DFT results

Formula & Space group & System & Functional & Remark & γ_surf [J m-2] & expt. \\
\hline
Zr3C2N & P-3m1 & (10-10) surface, 5.7 Å film & HSE06 & doubtful: it includes the strain energy of another functional's geometry & 3.88 & - \\
zirconium carbide (Zr3C2) & R-3m & (11-20)-oriented surface, 5.0 Å film & r2SCAN & - & 2.67 & - \\
Cr8N & P42/mnm & (100) surface, 16.5 Å film & PBEsol & - & 3.32 & - \\
(100) As2Te2TiZr surface & Imm2 & 5.4 Å film & LDA & doubtful: it includes the strain energy of another functional's geometry & 1.22 & - \\
Au6Zn8Ga & R-3 & (0001) surface, 10.7 Å film & PBEsol & - & 1.08 & - \\
(100) Ge2La2NSc2 surface & I4/mmm & 10.9 Å film & PET-OMat-S (machine-learned potential) & - & 1.09 & - \\
(110) CsCl-type neptunium monotelluride surface & - & 13.1 Å film & PET-OMat-S (machine-learned potential) & - & 0.54 & - \\
Ti8Zn intermetallic & I4/mmm & (001)-oriented surface, 5.9 Å film & PBEsol & - & 1.88 & - \\
manganese aluminum silicide (MnAl6Si2) & P-62m & (10-10)-oriented surface, 5.9 Å film & r2SCAN & - & 0.88 & - \\
tungsten ruthenium cobalt silicide (WRu3CoSi5) & P4mm & (110)-oriented surface, 6.2 Å film & HISS & doubtful: it includes the strain energy of another functional's geometry & 1.69 & - \\
(110) fluorite-type barium fluoride surface & - & 6.5 Å film & PET-MAD-S 1.6 (machine-learned potential) & - & 0.55 & BaF2 (Fm-3m): surface energy 0.28 J/m² (experimental) \\
barium zincate (BaZnO2) & Pna21 & (010)-oriented surface, 11.0 Å film & TM & doubtful: it includes the strain energy of another functional's geometry & 0.59 & - \\
W2Co & I4/mcm & (101) surface, 9.2 Å film & r2SCAN & - & 3.61 & - \\
MnPt3 intermetallic & P63/mmc & (0001)-oriented surface, 11.2 Å film & PBEsol & - & 1.88 & - \\
nickel silicide (Ni5Si2) & Cccm & (010)-oriented surface, 11.0 Å film & PET-OMat-S (machine-learned potential) & - & 2.10 & - \\
TiNi3Zn2 intermetallic & P-3m1 & (10-10)-oriented surface, 7.1 Å film & PBEsol & - & 2.15 & - \\